DFT results

[optB88-vdW//PBE0-D3(BJ)] gas-phase reaction Pt(MeCp)(CH3)3 → Pt(CH3)2 + cyclo[C(CH3)CH(CH3)CHCHCH] (remark: the same calculation in ωB97M-V missed its lab check on main-group barriers): enthalpy barrier at 298 K for one step = 176.7 kJ/mol
[r2SCAN + Boltzmann transport with a constant mean free path] monoclinic cobalt monogermanide (space group C2/m), structure optimized with r2SCAN, axes chosen so that a > c > b (remark: this method missed its lab check; so anisotropic that a polycrystal's value can lie far from the mean): 295 K Hall concentration (unsigned, from the mean Hall coefficient) = 11.4 ×10²² cm⁻³, Hall mobility μH at 295 K per nanometer of mean free path = 0.454 cm²/(V s)
[r2SCAN with HSE06 band edges] diamond cubic Si (space group Fd-3m), interstitial W (remark: a lower state may be missing): lowest stable charge state q = 0.00 e
[ωB97M-V//ωB97X-D3(BJ)] gaseous RuMeCl, name: chloro(methyl)ruthenium (remark: not checked against measurements): VDE (anion) = 2.23 eV
[r²SCAN] amorphous In-Zn oxide (In:Zn = 1:1), Zn atom (bonded to 4 O at 1.90 to 2.19 Å), defect-free, quenched sample 2 (remark: such values missed their lab check; a learned potential made the glass; the sign means little, as η is near 1): ⁶⁷Zn quadrupolar coupling constant C_Q = 30.6 MHz, asymmetry parameter of the nuclear quadrupole interaction = 0.95
[r2SCAN+rVV10] wurtzite AlN with Gd on 41.7% of the cation sites, stress-free, one quasi-random Al28Gd20N48 cell: (Z*11 + Z*22)/2 of Al, mean, with axis 3 along c = 2.66 e, mean Z*∥(Al), parallel to c = 2.77 e, (Z*11 + Z*22)/2 of Gd, mean, with axis 3 along c = 3.20 e, mean Z*∥(Gd), parallel to c = 3.33 e, (Z*11 + Z*22)/2 of N, mean, with axis 3 along c = -2.89 e, mean Z*∥(N), parallel to c = -3.00 e
[rev-vdW-DF2] cyclo[C(CH2CH3)(SiI)CHCHCHCH] adsorbed on δ-phase Ni2Si(100) with Ni termination (axes b < a < c): shortest Si–Ni bond length between adsorbate and surface = 2.26 Å, minimum Si-Si bond length between adsorbate and surface = 2.78 Å, shortest I–Ni bond length between adsorbate and surface = 2.55 Å, shortest C–Ni bond length between adsorbate and surface = 2.05 Å, maximum C-C bond length within the adsorbate = 1.57 Å, adsorbate C–Si bond length = 1.99 Å
[LC-ωPBE-D3(BJ)/SMD//B3LYP-D4 with no outer waters] the aqueous equilibrium [BiF3(H2O)2] + F⁻ ⇌ [BiF4(H2O)]⁻ + H2O (remark: the same calculation in ωB97M-V/SMD missed its lab check; the method's mean absolute error on like measurements is 8.8 log units): log stability constant (log₁₀ K) at 25 °C = 11.7
[r2SCAN + T-matrix and Boltzmann transport] cubic aluminum antimonide, P-for-Al substitution (P_Al), electrically neutral, 1x10^20 defects/cc (remark: this method missed its lab check): κL (300 K, defect mass perturbation only) = 62.4 W/m·K, LTC at 300 K with the defect modelled solely by changes in interatomic force constants = 19.6 W/m·K
[rev-vdW-DF2//r2SCAN+rVV10] Si0.5Ge0.5(100)-(2×1) with one F per dimer atom, etch step (*Ge)2GeF2 + HF(g) → (*Ge)GeF3 + *GeH (HF breaking the Ge-Ge back bond; once the site has reacted with 1 F2), 1.22 nm^2 surface supercell (remark: r2SCAN+rVV10 missed its lab check on barriers; one random arrangement of the alloy): Ea from the adsorbed state = 1.76 eV, TS energy relative to separated reactants = 1.30 eV, Eb,rev = 1.26 eV
[PBEsol ΔSCF on r2SCAN+rVV10 geometries] bare bixbyite In2O3(111), Si atom (in C3H9Si; bonded to 3 C, and to O of the surface) of reacted SiMe3Cl (split into C3H9Si (on O) and Cl (on In)), coverage 0.56 per nm² (remark: its lab check passed, but had no case like this; other products may be lower): EB(Si 2p3/2) (adsorbate-free surface E_vac = 0, calibrated to one experimental line) = 105.47 eV
[rev-vdW-DF2//r2SCAN+rVV10] a-SiO2 (4.1 OH/nm²), reaction O-[C4H12NSi]* + Mo(NtBu)2(NMe2)2 → O-Mo(NtBu)2(NMe2)* + [C4H12NSi]NMe2 (Mo(NtBu)2(NMe2)2 = bis(tert-butylimido)bis(dimethylamido)molybdenum) at a full inhibitor layer of bis(dimethylamino)dimethylsilane (bound by SiMe2(NMe2)2 + H* → SiC4H12N* + C2H7N; 2.1 per nm²), less one molecule per cell,, simulation cell cross-section 1.45 nm² (remark: not checked against measurements; one patch of a glass that a learned potential made; the reference layer relaxed to a lower form; the slab has a lower form): TS energy relative to separated reactants = 0.89 eV, activation barrier relative to the adsorbed state = 1.70 eV, adsorbed-product state energy with respect to the isolated reactants = -0.20 eV, ΔEr for non-interacting reactants going to non-interacting products = 0.55 eV
[r²SCAN] amorphous In-Ga-Zn-O (In:Ga:Zn = 5:1:3), O atom (bonded to 4 In at 2.16 to 2.30 Å), undefected host, quenched structure no. 2 (remark: such values missed their lab check; a learned potential made the glass; the sign means little, as η is near 1): ¹⁷O quadrupole coupling C_Q (eQV_zz/h) = -1.59 MHz, asymmetry parameter of the nuclear quadrupole interaction = 0.92
[r²SCAN] amorphous InGaZnO4 quenched at 270 K/ps, Zn atom (with a share of the trapped electrons; neighbours O at 1.91 and 1.93 Å; nearest metal In at 2.61 Å; 1.48 Å from the defect) at an O vacancy holding one H (charge -1; as H on metal; the missing O was bonded to 2 In and 1 Ga; nearest metals Zn at 1.5 Å, In at 1.9 Å, Zn at 2.1 Å, Zn at 2.6 Å and Ga at 3.0 Å) (remark: not checked against measurements; a learned potential made the glass; metals trap two of the electrons, and in HSE06 such forms are almost never as stable as charge +1; includes a lasting rearrangement of the glass; without the cell's charged background, about 0.2 eV higher per unit of positive charge; with the core hole its sign may differ): initial-state zinc 1s core-electron binding energy minus its mean value in the film without defects = 1.13 eV, Zn 1s BE shift (initial state only, same atom, defective minus pristine) = 1.07 eV
[r2SCAN+rVV10] pseudomorphic Ir overlayer on Pt(110), 3 atomic layers thick (remark: the program warned about an electronic state; the slab's magnetism may be an artefact): work function = 4.88 eV, min. distance, first deposited layer to substrate platinum atoms = 2.72 Å, QTAIM (Bader) charge per atom of the first layer = 0.10 e, absolute Hirshfeld spin moment per atom of the top layer = 0.22 μB, d-band center of the top layer relative to the Fermi level = -2.15 eV
[LDA] wurtzite AlN with Zn on 8.33% of the cation sites and Zr on 8.33% of the cation sites, (0001) film at 0% biaxial strain, one quasi-random Al40Zn4Zr4N48 cell, single domain (remark: not checked against measurements): e33 = 1.95 C m⁻², e31 = -0.73 C m⁻², e15 = -0.37 C m⁻², e31,eff of a substrate-clamped thin film = -1.50 C m⁻²
[r²SCAN] amorphous In-Ga-Zn-O (In:Ga:Zn = 4:2:3), H atom (neighbours In at 1.83 Å (which has 5 O), In at 2.14 Å (5 O); nearest O at 2.48 and 2.49 Å) at interstitial H (charge -1; as H on metal; nearest metals In at 1.8 Å, In at 2.1 Å, Zn at 2.5 Å, Ga at 2.5 Å and Zn at 3.2 Å) (remark: such values missed their lab check, which had only other elements; a learned potential made the glass; usually not the lowest form at this charge): ²H quadrupole coupling constant C_Q = 0.060 MHz, asymmetry parameter of the nuclear quadrupole interaction = 0.02
[r2SCAN+rVV10] rock salt Al0.83Sc0.17N with Y on 2.08% of the cation sites, stress-free, one quasi-random Al39Sc8YN48 cell: effective coordination number of N = 5.8, average bond length of N = 2.066 Å
[r²SCAN] bcc Nb Σ3[1-10](77-2)/(1 1 10) ATGB (remark: this method missed its lab check): grain boundary energy per unit area = 0.896 J/m², area-normalised excess volume = 0.11 Å
[transition-state theory on CCSD(T)//ωB97M-V with Lindemann falloff] gas-phase reaction SiH3Br → SiH2 + HBr (remark: the same calculation in ωB97M-V missed its lab check on main-group rates; the saddle lies below the separated products): log10 of the rate constant in s⁻¹ at 300 °C in 100 Pa of N2 = -14.3
[r2SCAN with HSE06 band edges] ferroelectric LiNbO3 (space group R3c), Zn on Li's site, with the pure elements as reservoirs (remark: not checked against measurements): formation energy for EF in the middle of the band gap = 0.86 eV, favored charge state for the Fermi level at the gap center = 1 e
[harmonic transition-state theory on optB88-vdW//rev-vdW-DF2] elementary step Mo(CO)3* + * → Mo(CO)2* + CO* on Mo(321) (remark: the same calculation in rev-vdW-DF2 missed its lab check on barriers): log10 of the forward rate constant in s⁻¹ at 200 °C = 8.8, log10 of the forward rate constant in s⁻¹ at 300 °C = 9.5, log10 of the forward rate constant in s⁻¹ at 400 °C = 10.1, log10 kb (s⁻¹ per site, unit coverages) at 300 °C = 7.3
[HSE06] regular Al-O bond near the interface of Al2O3 on GaN(0001), 1.6 Å into the amorphous Al2O3 from interface 1, the Ga face, (0001), of GaN against Al2O3, total charge 0, reaction: among the atoms of Al-O + HF, a step that breaks O-Al, Al-O and O-Al and forms Ga-O, O-Al, O-Al, O-Al, Al-O and Al-F (remark: one path at one site in one model; a more direct path may be much lower; not checked against measurements): ETS − E(site⁰) − E(HF, gas) = 1.41 eV
[rev-vdW-DF2] (112) facet of tetragonal WSi2, Si-terminated, with adsorbed CH3C, cell cross-section 1.24 nm^2 (remark: not checked against measurements; the surface itself rearranges): average formation energy per adsorbate at a coverage of 5.6 nm⁻², relative to gas-phase CH4 and H2 = 1.64 eV, average formation energy per adsorbate at a coverage of 6.4 nm⁻², relative to gas-phase CH4 and H2 = 1.70 eV, average formation energy per adsorbate at a coverage of 8.0 nm⁻², relative to gas-phase CH4 and H2 = 1.86 eV, average formation energy per adsorbate at a coverage of 8.8 nm⁻², relative to gas-phase CH4 and H2 = 2.02 eV
[rev-vdW-DF2] surface dissociation step CH3C(CH)OH* + * → CH3C(CH)O* + H* on Al/Co-terminated CoAl(110) (remark: not checked against measurements): ΔE of reaction with adsorbates at infinite separation = -0.69 eV
[ωB97M(2)//PBE0-D3(BJ)] the gas-phase reaction WF6(PH3) → WF6 + PH3 (remark: this method missed its lab check; a ligand is only loosely held): BDE at 298 K = 0.3 kJ/mol
[rev-vdW-DF2//r2SCAN+rVV10] bare Ru(10-10), reaction aniline → C6H6N* + H* (by C-H scission), 0.92 nm² cell (remark: not checked against measurements; its electronic state is in doubt; r2SCAN+rVV10's magnetism here may be an artefact): adsorbed-product state energy with respect to the isolated reactants = -3.28 eV
[B2GP-PLYP-D3(BJ)//ωB97X-D3(BJ)] gas-phase dissociative electron attachment e⁻ + Co(OMe)2 → Co(OMe) + OCH3⁻ (remark: not checked against measurements; a ground state's spin is unsure): 0 K thermochemical threshold energy = 2.57 eV
[r2SCAN (VASP)] scandium trialuminide (Al3Sc) (space group Pm-3m), Ni substituting for Sc at the (111) coherent twin boundary, mirror twin, relative to the corresponding bulk site (remark: not checked against measurements; the reference site may not be converged; a lower structure may be missing): site energy ΔE for 12-fold Al coordination, 0.0 Å from the central plane of the planar defect = -0.158 eV, site energy ΔE for 12-fold Al coordination, 2.3 Å from the central plane of the planar defect = -0.197 eV, site energy ΔE for 12-fold Al coordination, 4.7 Å from the central plane of the planar defect = 0.034 eV
[non-spin-polarized r2SCAN+rVV10//rev-vdW-DF2] the reaction Al(CH2CHCH2)(CH3)* → Al(CH2CHCH2)* + CH3* on RhAl(110) (remark: the same calculation in rev-vdW-DF2 missed its lab check; these minima needn't be the lowest): ETS − E_min, with min the local minimum just before the transition state = 0.998 eV, transition-state energy relative to the local minimum just after it on the reaction path = 0.575 eV
[r²SCAN] copper dialuminide (CuAl2) (space group I4/mcm), S at a vacancy trap on the Al sublattice (remark: not checked against measurements): log₁₀ cv for 50% S trapping at 100 °C (cv in vacancies per host atom) = -18.7, log₁₀ cv for 50% S trapping at 400 °C (cv in vacancies per host atom) = -10.9, log₁₀ cv for 50% S trapping at 800 °C (cv in vacancies per host atom) = -7.3
[PBE0-D3(BJ)] gas-phase reaction SiH2Cl2 → SiHCl2 + H: BDE at 298 K = 362.4 kJ/mol, entropy change of the reaction at 298 K and 1 bar = 124 J/(mol K)